DFT results

r2SCAN gives the Mo surface vacancy on bcc Mo(321) (unreconstructed surface) (remark: this method missed its lab check on pure metals' adatoms; a lower path may exist) a migration barrier across [-111] of 2.72 eV and a Q (E<sub>form</sub> + E<sub>mig</sub>, diffusion ⊥ [-111]) of 3.28 eV. rev-vdW-DF2 predicts that the reaction 4 CoAl(s) + Co(iPr-amd)2(g) → 4 AlN(s) + 5 Co(s) + 15/2 C(s) + 17/2 CH4(g) (iPr-amd: N,N'-diisopropylacetamidinate) (remark: this method missed its lab check, putting depositions too far uphill) has a ΔE<sub>rxn</sub> (electronic) of -12.08 eV, a Gibbs free energy of reaction at 200 °C and 1 bar partial pressure of each gas of -17.25 eV, a Gibbs free energy of reaction at 300 °C and 1 bar partial pressure of each gas of -18.17 eV and a Gibbs free energy of reaction at 400 °C and 1 bar partial pressure of each gas of -19.05 eV. r2SCAN gives a Ga atom (bonded to 4 O; 3.71 Å from the defect) at an O vacancy (charge 0; the missing O was bonded to 3 In; nearest metals In at 1.8 Å, In at 1.9 Å, In at 2.5 Å, In at 3.2 Å and Zn at 3.5 Å) in amorphous In-Ga-Zn-O (In:Ga:Zn = 2:1:2) (remark: such values missed their lab check; a learned potential made the glass) a ⁷¹Ga NMR quadrupolar coupling parameter C_Q of -18.0 MHz and an asymmetry η<sub>Q</sub> of the quadrupole coupling tensor of 0.35. rev-vdW-DF2//r2SCAN+rVV10 predicts that the reaction Mg(CH3)* + F* → Mg vacancy + MgF(CH3)(g) at a top Mg atom (originally bonded to 5 F) on MgF2(110) (1.58 nm² cell) (remark: not checked against measurements; a state may be metastable) has a ΔE<sub>des</sub> of the etch product of 3.91 eV. optB88-vdW//rev-vdW-DF2 predicts that the reaction 6 Al(N(CH3)2)3(g) + 1/2 [ScBr3]2(g) → Al3Sc(s) + 3 AlBr(g) + 18 CH3NCH2(g) + 9 H2(g) (remark: this method missed its lab check, putting depositions too far uphill) has a ΔE<sub>rxn</sub> (electronic) of 31.31 eV, a Gibbs free energy of reaction at 200 °C and 1 bar partial pressure of each gas of 11.12 eV, a Gibbs free energy of reaction at 300 °C and 1 bar partial pressure of each gas of 7.60 eV and a Gibbs free energy of reaction at 400 °C and 1 bar partial pressure of each gas of 4.06 eV. HSE06 on r2SCAN geometries gives a Ga atom (bonded to 4 O at 1.80 to 1.89 Å) (the lower in coupling of 2 such) in a-InGaZnO<sub>4</sub> obtained at a quenching rate of 270 K ps⁻¹ (quenched, defect-free, sample ID 2) (remark: such values missed their lab check; a learned potential made the glass) a ⁷¹Ga NMR quadrupolar coupling parameter C_Q of 16.3 MHz. HSE06 predicts that near-interfacial V_O in an amorphous Al<sub>2</sub>O<sub>3</sub>/In<sub>3</sub>GaZn<sub>2</sub>O<sub>8</sub> bilayer, both layers amorphous (distance from interface 1 into the amorphous In<sub>3</sub>GaZn<sub>2</sub>O<sub>8</sub>: 2.6 Å) (remark: one site in one model; the glass itself may hold the carrier; the defect moves or rebonds away from this site; a lower structure may be missing; this method missed its lab check) has a (+2/0) charge transition level above the a-In<sub>3</sub>GaZn<sub>2</sub>O<sub>8</sub> VBM of 2.11 eV. ωB97M-V//r2SCAN+rVV10 gives the reaction Hf(NMe2)4 → Hf(NMe2)3* + NMe2* (dissociative adsorption) on bare monoclinic HfO<sub>2</sub>(-111) (surface cell area 1.31 nm²) (remark: not checked against measurements; other bonds change too) a ΔE<sub>rxn</sub> from the separated reactants to the product of -3.37 eV. BEEF-vdW on rev-vdW-DF2 geometries gives an ordered monolayer of the phosphonic acid C6H7O3P (R-PO(OH)2 → RPO3H* + ½ H2, R = phenyl) on unmodified ruthenium (0001) (remark: not checked against measurements; a small difference, which magnifies errors) a ΔE<sub>rxn</sub> per additional molecule for a coverage change from 3.17 to 3.97 nm⁻² (exothermic if negative) of -2.0 eV and a ΔE<sub>rxn</sub> per additional molecule for a coverage change from 3.97 to 4.54 nm⁻² (exothermic if negative) of -0.9 eV. DD-PBE0 on HSE06 geometries predicts that C on Si's site next to F on O's site in α-quartz SiO2 (P3221) (charge 0, spin 1/2, about C1 symmetry, nucleus: Si with 4 O at 1.61 to 1.64 Å, 2.67 Å from the atom with the most spin) (remark: the isotropic part lacks core polarization) has a ²⁹Si isotropic hyperfine coupling constant of -14.9 MHz and an anisotropic ²⁹Si hyperfine constant b (A∥ = a + 2b) of -1.95 MHz. r2SCAN with spin–orbit coupling gives La<sub>6</sub>Pd<sub>13</sub>Zn<sub>4</sub> (Im-3m, no. 229) (r2SCAN-relaxed structure) a ρ₀ × λ, isotropic constant electron mean free path of 28.1 ×10⁻¹⁶ Ω m². rev-vdW-DF2 gives H<sub>2</sub>* + F* → HF* + H* on TaSi<sub>2</sub> (10-12), Si-terminated surface (remark: not checked against measurements) a reaction energy at infinite separation of the adsorbed species of 0.68 eV.